{"compound": "Ir(C2H4)2Cp/O2 thermal ALD process for Ir on Ir(211)", "system": "doses: 10 Pa for 2 s then 100 Pa for 10 s, with 5 s purges", "method": "a mean-field microkinetic model on r2SCAN+rVV10//rev-vdW-DF2 (worse than guessing on published processes)", "remark": "this model missed its lab check; every site acts as a step edge in the model; the precursor already loosens a ligand as it lands; the model has no sink for the precursor's carbon, so any that stays limits growth", "T_low of the atomic layer deposition window, scanned from 50 to 400 °C [°C]": 375}
{"compound": "plasma-free ALD of Mo metal on Mo(110) by successive pulses of Mo(CH2CHCH2)4, O3 and H2", "system": "doses: 10 Pa for 2 s then 100 Pa for 10 s then 100 Pa for 10 s, with 5 s purges", "method": "a mean-field microkinetic model on optB88-vdW//rev-vdW-DF2 (worse than guessing on published processes)", "remark": "this model missed its lab check; the precursor already loosens a ligand as it lands; the model has no sink for the precursor's carbon, so any that stays limits growth; saturation is unsure, as dense layers rebuild the surface", "T_low of the atomic layer deposition window, scanned from 50 to 400 °C [°C]": 325}
{"compound": "plasma-free ALD of Ru metal on Ru(0001) by successive pulses of Ru(CH2CHCHCH2)(CO)3, O2 and H2", "system": "doses: 10 Pa for 2 s then 100 Pa for 10 s then 100 Pa for 10 s, with 5 s purges", "method": "a mean-field microkinetic model on rev-vdW-DF2 (worse than guessing on published processes)", "remark": "this model missed its lab check; the precursor already loosens a ligand as it lands; the model has no sink for the precursor's carbon, so any that stays limits growth; rests on which adsorbates are assumed to crowd each other; the precursor may go on decomposing, so the real window may end far lower; the film may be impure", "T_low of the atomic layer deposition window, scanned from 50 to 400 °C [°C]": 100}
{"compound": "three-step thermal ALD of rhodium on the Rh(111) surface with a Rh(hfacac)(CO)2–O3–H2 pulse sequence", "system": "doses: 10 Pa for 2 s then 100 Pa for 10 s then 100 Pa for 10 s, with 5 s purges, hfac: hexafluoroacetylacetonate", "method": "a mean-field microkinetic model on r2SCAN+rVV10//rev-vdW-DF2 (worse than guessing on published processes)", "remark": "this model missed its lab check; the model has no sink for the precursor's carbon, so any that stays limits growth; the slab's lower magnetic state isn't used", "T_low of the atomic layer deposition window, scanned from 50 to 400 °C [°C]": 75}
{"compound": "thermal atomic layer deposition of RhSi from RhCl3 and then Si3H8 on the silicon-terminated RhSi(011) surface (MnP structure, b < a < c)", "system": "doses: 10 Pa for 2 s then 100 Pa for 10 s, with 5 s purges", "method": "a mean-field microkinetic model on rev-vdW-DF2 (worse than guessing on published processes)", "remark": "this model missed its lab check; growth from the precursor alone may be false; some by-products' volatility is assumed; saturation is unsure, as dense layers rebuild the surface; rests on which adsorbates are assumed to crowd each other; by-products leave only because the model's crowding weakens their binding; a dose's limit may be the assumed depth at some temperatures; near this end, growth may be false, as a reactant would probably just condense", "T_low of the atomic layer deposition window, scanned from 50 to 400 °C [°C]": 100, "atomic layer deposition window, upper temperature (scanned 50–400 °C) [°C]": 175}
{"compound": "thermal ALD of IrAl on Al/Ir-terminated IrAl(110) from Ir(C2H4)2Cp, then Al(CH3)2Cl, then H2", "system": "doses: 10 Pa for 2 s then 100 Pa for 10 s then 100 Pa for 10 s, with 5 s purges", "method": "a mean-field microkinetic model on rev-vdW-DF2 (worse than guessing on published processes)", "remark": "this model missed its lab check; the model has no sink for the precursor's carbon, so any that stays limits growth; the precursor may go on decomposing, so the real window may end far lower; the film may be impure", "T_low of the atomic layer deposition window, scanned from 50 to 400 °C [°C]": 250}
{"compound": "thermal-mode ALD of TaSi2, step 1 TaBr5, step 2 SiH4, step 3 H2, on the Si-terminated TaSi2(10-12) growth surface", "system": "doses: 10 Pa for 2 s then 100 Pa for 10 s then 100 Pa for 10 s, with 5 s purges", "method": "a mean-field microkinetic model on optB88-vdW//rev-vdW-DF2 (worse than guessing on published processes)", "remark": "this model missed its lab check; some by-products' volatility is assumed; saturation is unsure, as dense layers rebuild the surface; a dose's limit may be the assumed depth at some temperatures; near this end, the outcome rests on a by-product's vapour pressure, which is very unsure", "T_low of the atomic layer deposition window, scanned from 50 to 400 °C [°C]": 200}